low-density a-InGaZnO4 model with ρ = 5.53 g·cm⁻³, O atom (neighbours Ga at 1.83 Å (which has 4 O), Zn at 1.93 Å (4 O), Zn at 1.94 Å (4 O); 2.43 Å from the defect) at interstitial H (charge -1; as H on metal; nearest metals Ga at 1.6 Å, In at 2.5 Å, In at 2.5 Å, Zn at 2.6 Å and Ga at 2.6 Å)
functional: LAK on r2SCAN geometries
remark: such values missed their lab check; a learned potential made the glass; usually not the lowest form at this charge; the sign means little, as η is near 1
nuclear quadrupole coupling constant C_Q of ¹⁷O: -4.27 MHz
asymmetry η_Q of the quadrupole coupling tensor: 0.86

amorphous In-Ga-Zn oxide (In:Ga:Zn = 1:1:2), O atom (bonded to 1 In, 1 Ga and 2 Zn; 3.98 Å from the defect) at interstitial H (charge -1; as a hydroxyl; nearest metals Zn at 2.4 Å, Zn at 2.5 Å, Zn at 2.6 Å, In at 2.8 Å and Zn at 3.1 Å)
functional: HSE06 on r2SCAN geometries
remark: such values missed their lab check; a learned potential made the glass; it may ionize in a larger cell; metals trap two of the electrons, and in HSE06 such forms are almost never as stable as charge +1
nuclear quadrupole coupling constant C_Q of ¹⁷O: 1.62 MHz

amorphous In-Ga mixed oxide with a molar In-to-Ga ratio of 1:1, O atom (bonded to 3 In and 1 Ga; to 2 In and 1 Ga without the defect; 3.31 Å from the defect) at an O vacancy (charge 0; the missing O was bonded to 2 In and 1 Ga; nearest metals Ga at 1.5 Å, In at 1.7 Å, In at 2.7 Å, Ga at 3.1 Å and Ga at 3.2 Å)
functional: HSE06 on r2SCAN geometries
remark: such values missed their lab check; a learned potential made the glass
nuclear quadrupole coupling constant C_Q of ¹⁷O: 4.38 MHz

amorphous Ga2O3, O atom (bonded to 3 Ga; 2.42 Å from the defect) at an O vacancy holding one H (charge +1; as H on metal; the missing O was bonded to 3 Ga; nearest metals Ga at 1.8 Å, Ga at 2.0 Å, Ga at 2.9 Å, Ga at 3.0 Å and Ga at 3.4 Å)
functional: LAK on r2SCAN geometries
remark: such values missed their lab check; a learned potential made the glass
nuclear quadrupole coupling constant C_Q of ¹⁷O: 4.88 MHz

amorphous In-Ga-Zn oxide (In:Ga:Zn = 3:1:1), O atom (bonded to 4 In at 2.14 to 2.28 Å), defect-free, quenched sample 2
functional: r2SCAN with semicore states
remark: such values missed their lab check; a learned potential made the glass
nuclear quadrupole coupling constant C_Q of ¹⁷O: 2.21 MHz